Computed values

- a-HfO₂ with a surface OH coverage of 6.7 per nm², reaction O-[C3H9Si]* + MoCl5 → O-MoCl4* + [C3H9Si]Cl at a full inhibitor layer of (dimethylamino)trimethylsilane (bound by SiMe3(NMe2) + H* → SiC3H9* + C2H7N; 2.5 per nm²), supercell area of 1.19 nm²: r2SCAN+rVV10 (remark: an unconfirmed saddle; one patch of a glass that a learned potential made; other bonds change too) dTS(Si–Cl), reacting atoms 2.38 angstrom, dTS(Mo–O), reacting atoms 1.76 angstrom, dTS(Si–O), reacting atoms 2.12 angstrom, dTS(Mo–Cl), reacting atoms 2.53 angstrom
- clean (0001) surface of ruthenium, F atom (in F3W; bonded to W, and to Ru of the surface; one of 2 alike) of the adsorbed product of the step WF4* → WF3* + F* (earlier: WF6 dissociates at its bond to F, then the fragment gives F to the face), coverage 0.99 × 10¹⁴ cm⁻²: r2SCAN on r2SCAN+rVV10 geometries (remark: the product may have lower forms) ground-state partial charge on F from Bader analysis -0.66 e, Bader charge of F with the core hole (hole charge included) -0.03 e, extra electrons in the adsorbate's Bader volumes with the core hole relative to the ground state (overestimate of charge transfer) 0.70, range (max − min) of F 1s shifts over like atoms in the initial-state approximation 0.18 eV
- GaAs (F-43m) with 6.25% of the Ga atoms replaced by Zn (1.4×10²¹ cm⁻³), periodic dopants in charge state q = 0, undoped lattice parameters from r2SCAN, w/o SOC: LAK on r2SCAN geometries (remark: not checked against measurements) valence-band shift ΔEv relative to the undoped crystal, aligned at the host cores 0.141 eV, Bloch character retained by the valence band edge 97 %, Zn share of the VB edge 3.4 %, ΔE_CBM (doped minus undoped, host cores aligned) 0.121 eV, spectral weight retained by the conduction band edge 97 %, atom-projected weight of Zn at the conduction band edge EC 1.4 %
- reaction HfHCl₃(g) → HfCl₃(g) + H(g): B2GP-PLYP-D3(BJ)//ωB97X-D3(BJ) (remark: not checked against measurements) dissociation energy at 0 K 3.19 eV
- free-standing (001) slab of monoclinic (P21/c) ZrO₂ with 6 cation layers, 1 H₂O adsorbed on each surface per 27 Å² cell: one-shot HSE06 on r2SCAN+rVV10 orbitals and geometries (remark: not checked against measurements; sensitive to the arrangement of H) ionization energy shift with respect to the bare film (referenced to the bulk band edge, average of both faces) -0.55 eV
- alpha-quartz SiO₂, Cr hopping between interstitial positions, path: the lowest for long-range travel along one line, charge 0: hybrid DFT (HSE06) (remark: a rival form or path lies close; the supercell may bias an open shell's anisotropy; not checked against measurements) dE_m/dε for in-plane biaxial strain, (001) plane (ε > 0 in tension) -19 meV/%, min. dE_m/dε over orientations (uniaxial stress ∥ [100], tensile ε > 0) -11 meV/%, maximum strain derivative of the migration barrier over orientations, uniaxial stress along [100] (tensile strain positive) -6 meV/%
- monoclinic Ga1 In1 O4 Zn1 (No. 10), Al_{Zn}–N_{O} pair, Ga and Zn ordered in rows, charge +1, spin 1/2, on the O site with 2 Ga and 2 Zn at a mean 2.03 Å, about Cs symmetry, nucleus: Al with 4 O at 1.79 to 2.22 Å and 1 N at 1.91 Å, part of the defect, 1.91 Å from the atom with the most spin: PBEsol on HSE06 geometries (remark: the isotropic part lacks core polarization) ²⁷Al Fermi contact coupling A_iso -28.8 MHz, axial hyperfine coupling constant b of ²⁷Al with A∥ = a + 2b 0.85 MHz
- reaction cyclo[CH2CH2CHCHCH]* → CpH* + H* on Si-terminated tetragonal MoSi2(112): harmonic transition-state theory on optB88-vdW//rev-vdW-DF2 (remark: the same calculation in rev-vdW-DF2 missed its lab check on barriers; the surface itself rearranges) log10 k_fwd (s⁻¹) at 200 °C 5.3, log10 k_fwd (s⁻¹) at 300 °C 6.9, log10 k_fwd (s⁻¹) at 400 °C 8.0
- reaction CH2C* → CH2* + C* on Si-terminated TiSi(210) (axes b < c < a): optB88-vdW//rev-vdW-DF2 (remark: the same calculation in rev-vdW-DF2 missed its lab check) activation barrier relative to the adsorbed reactant 1.84 eV
- amorphous HfO₂ capacitor with TiN(001) electrodes and 5.2 excess O atoms per nm², N atom (bonded to 5 Ti at 2.08 to 2.13 Å; 3.2 Å from the defect's centre; in the electrode's outer plane) at Cl on O's site (2.3 Å into the amorphous HfO2 from the electrode's outer plane) in a stack: r2SCAN ΔSCF (remark: atoms' shifts narrowly missed their lab check; one small model of the interface; the stack has a lower, rebuilt form) N 1s BE shift vs. the same atom without the defect 0.12 eV
- β-Si₃N₄, N_{Si}, charge -3, atom: Si with 5 N at 1.70 to 1.89 Å, 1.9 Å from the defect: DFT (r2SCAN) ground-state q_Bader(Si) 3.09 e, Si Bader charge variation ΔQ with respect to the perfect lattice 0.01 e
- V_O in an Mo(110)/m-HfO₂(010)/Mo(110) stack, 2.2 Å from the outermost atomic plane of the electrode at interface 2, coordinated by 2 Hf and 1 Mo, 9.4×10¹³ cm⁻²: DFT (r2SCAN) (remark: one site in one model; only its sign was checked against measurements) change in the barrier to electrons at the gate electrode (positive when the effective work function goes up) -0.03 eV
- RuSi (Pm-3m), H trapped at a vacancy of Ru: r2SCAN+rVV10 on rescaled r2SCAN geometries (remark: not checked against measurements) log10 of the vacancy-to-host-atom ratio at which half of the hydrogen is trapped at 100 °C -14.3, log10 of the vacancy-to-host-atom ratio at which half of the hydrogen is trapped at 400 °C -8.0, log10 of the vacancy-to-host-atom ratio at which half of the hydrogen is trapped at 800 °C -5.1
- an adlayer of CN on Si-terminated MnP-type RhSi(011) (axes b < a < c), 1.58 nm² cell: rev-vdW-DF2 (remark: not checked against measurements; the surface itself rearranges; lies above a mixture of thinner and denser layers in rev-vdW-DF2) adlayer formation energy per adsorbate at 8.8 nm⁻², from CH₄(g), NH₃(g) and H₂(g) 2.80 eV
- RhH(PF₃) adsorbate on the Al/Rh-terminated RhAl(110) facet: rev-vdW-DF2 sum of net atomic Bader charges over the adsorbate -1.06 e, adsorbate-induced work function change, one adsorbate per 1.01 nm² 0.19 eV, largest harmonic frequency of the adsorbed species 1432 1/cm
- amorphous In-Ga-Zn oxide (In:Ga:Zn = 1:1:4), In atom (with a share of the trapped electrons; neighbours O at 2.14, 2.15, 2.30 and 2.46 Å; nearest metal In at 2.79 Å; 4.9 Å from the defect) at interstitial H (charge -1; as a hydroxyl; nearest metals In at 2.5 Å, Zn at 2.7 Å, Zn at 2.7 Å, Zn at 2.7 Å and Zn at 2.7 Å): DFT (r2SCAN) (remark: a learned potential made the glass; metals trap two of the electrons, and in HSE06 such forms are almost never as stable as charge +1; includes a lasting rearrangement of the glass) defect-induced increase in the s-electron population of the atom's sphere 0.17